With PET-MAD, we obtain for Ti11Mo5N15 in P4mm (temperature: 1600) a difference between the largest and the smallest expansion along the cell's axes, from 300 K to 1600 K, in dynamics under a universal potential of 2.1 10⁻⁶/K. Calculations on cubic perovskite SrNbO3 in Pm-3m, no. 221 (temperature: 1600) with PET-MAD yield a difference between the largest and the smallest expansion along the cell's axes, from 300 K to 1600 K, in dynamics under a universal potential of 0.0 10⁻⁶/K. With PET-MAD, we obtain for RuOsSi2 (ruthenium osmium silicide) in Fm-3m, no. 225 (temperature: 1600) a difference between the largest and the smallest expansion along the cell's axes, from 300 K to 1600 K, in dynamics under a universal potential of 0.0 10⁻⁶/K.